DFT results

rev-vdW-DF2 gives the elementary step CH2CH* + * → C2H2* + H* on NbSi2(10-12) with Si termination (remark: not checked against measurements) a reaction energy relative to isolated adsorbed species, without coadsorbate interactions of -0.10 eV.

LAK on r²SCAN geometries predicts that a Zn atom (neighbours O at 1.90, 1.93, 1.98 and 2.02 Å; nearest metal Zn at 2.73 Å; 4.25 Å from the defect) at an O vacancy (charge +1; the missing O was bonded to 1 Ga and 3 Zn; nearest metals Ga at 1.7 Å, Zn at 1.8 Å, Zn at 2.8 Å, Zn at 2.8 Å and Zn at 3.1 Å) in amorphous Ga-Zn oxide (Ga:Zn = 1:5) (remark: not checked against measurements; a learned potential made the glass; the isotropic part lacks core polarization; this form is never the stable one in HSE06) has an isotropic HFCC of ⁶⁷Zn of 17.8 MHz, a smallest-magnitude ⁶⁷Zn A-tensor principal component of 16.7 MHz, an intermediate-magnitude ⁶⁷Zn A-tensor principal component of 16.9 MHz and a ⁶⁷Zn hyperfine coupling A_zz (largest-magnitude principal value) of 20.0 MHz.

transition-state theory on HSE06-D3(BJ)//r²SCAN+rVV10 gives the reaction N-H* + HfCp2Me2 → N-Hf(C5H5)2Me* + CH4 (HfCp2Me2 = bis(cyclopentadienyl)dimethylhafnium) at a full inhibitor layer of acetic acid (bound by AcOH + NH2* → C2H3O2* + NH3; 4.3 per nm²), less one molecule per cell, on amorphous Si3N4 film surface with NH2 and NH site densities of 4.3 and 4.3 nm⁻², respectively (lateral cell area 1.16 nm², under 10 Pa of gas) (remark: not checked against measurements; its edge-sharing tetrahedra may be unusually reactive; one patch of a glass that a learned potential made; the slab has a lower form; with estimated vibrations) a log10 of net reaction events per site per second at 150 °C, disregarding competing reactions of -12.4, a log10 of net reaction events per site per second at 250 °C, disregarding competing reactions of -10.7 and a log10 of net reaction events per site per second at 350 °C, disregarding competing reactions of -9.5.

rev-vdW-DF2//r²SCAN+rVV10 gives the reaction EtSH → SEt* + H* (by S-H scission, with the H going to the surface's N; EtSH = ethanethiol) on TiN (100), bare (cell footprint 1.16 nm²) (remark: r2SCAN+rVV10 missed its lab check on barriers) an energy barrier with respect to the adsorbed state of 0.31 eV and a transition-state energy relative to the separated reactants of -0.44 eV.

rev-vdW-DF2 with spin-orbit coupling gives an AbA-BaB-stacked antiparallel bilayer with MoSe2 on top of WSe2 (site order bottom to top, uppercase = anion, coherently strained layers, symmetric double-gate doping, T_el = 300 K, fixed ions) (remark: not checked against measurements; rough if the carriers fill a light pocket) a Fermi energy minus valence-band-edge energy at a sheet hole density of 3×10¹³ cm⁻² of -96 meV, a Fermi energy minus valence-band-edge energy at a sheet hole density of 1×10¹³ cm⁻² of -48 meV, a Fermi energy minus valence-band-edge energy at a sheet hole density of 0.3×10¹³ cm⁻² of 0 meV, a Fermi energy measured from the conduction band edge at a sheet electron density of 0.3×10¹³ cm⁻² of -55 meV, a Fermi energy measured from the conduction band edge at a sheet electron density of 1×10¹³ cm⁻² of -20 meV and a Fermi energy measured from the conduction band edge at a sheet electron density of 3×10¹³ cm⁻² of 19 meV.

r²SCAN molecular dynamics predicts that one impact of a neutral 4 eV Xe atom on uncovered Pt(111) substrate (incidence angle 45° from the surface normal, impact parameters 1.30 and 0.93 Å to two top-layer Pt atoms, slab at 0 K, depth measured from the topmost host atom, positive inward) (remark: one trajectory, not a mean) has a projectile depth after 1.3 fs of -4.39 angstrom, a projectile depth after 27.2 fs of -3.94 angstrom, a projectile depth after 53.7 fs of -3.47 angstrom, a projectile depth after 80.1 fs of -3.00 angstrom, a projectile depth after 107.1 fs of -2.55 angstrom and a projectile depth after 136.2 fs of -2.14 angstrom.

r²SCAN+rVV10 predicts that an inhibitor layer of pyridine (bound by pyridine → pyridine*) on native cobalt oxide, modelled as wurtzite CoO(0001) with 5.7 bridging OH/nm² (cell footprint 1.40 nm²) (remark: this method missed its lab check on layers' densities and losses; this layer may not form) has a saturated surface coverage, with filling stopped when sites run out or the energy gain per further molecule is more than 0.5 eV below that of the first of 2.8 molecules per nm².

DLPNO-CCSD(T)/CBS//B3LYP-D4 plus ωB97M-V/SMD solvation gives the aqueous reaction HF + [Si(OH)3(OGa(OH)3)]⁻ → Si(OH)4 + [GaF(OH)3]⁻ (1 M in pure H2O, no dissociation, no explicit solvent waters) (remark: checked against only a few measurements; the continuum hydrates HF too weakly; continuum solvation is poor at so high a charge) a G(products) − G(reactants) at 25 °C of -31.0 kJ/mol.

CCSD(T)//ωB97X-D3(BJ) gives the gas-phase dissociative ionization e⁻ + NtBu → (CH3)2CN⁺ (rearranged) + CH3 + 2 e⁻ (parent molecule: tert-butylnitrene) (remark: not checked against measurements) a thermochemical threshold E_th(0 K) of 7.00 eV.

harmonic transition-state theory on optB88-vdW//rev-vdW-DF2 predicts that the bond-breaking step that turns adsorbed SiHI into adsorbed SiH plus iodine adatom on Co/Si-terminated CoSi(100) (remark: the same calculation in rev-vdW-DF2 missed its lab check on barriers; a bond is so stretched that an adsorbate may be little more than its pieces) has a log10 k_fwd (s⁻¹) at 200 °C of 9.7, a log10 k_fwd (s⁻¹) at 300 °C of 10.1 and a log10 k_fwd (s⁻¹) at 400 °C of 10.4.

HSE06 predicts that a substitutional phosphorus impurity at the silicon site paired with an oxygen interstitial in low quartz (SiO2) (charge 0, spin 1/2, about C2 symmetry, nucleus: Si with 4 O at 1.60 to 1.64 Å, 4.04 Å from the atom with the most spin, mean of 2 alike) (remark: the isotropic part lacks core polarization) has a ²⁹Si a_iso of 0.28 MHz and an anisotropic HF interaction constant b for ²⁹Si (defined by A∥ = a + 2b) of -0.23 MHz.

ωB97M-V//ωB97X-D3(BJ) predicts that the gas-phase dissociation SnCl2(NH2)2⁻ → SnCl2(NH2)⁻ + NH2 (remark: not checked against measurements) has a dissociation energy at 0 K of 1.20 eV.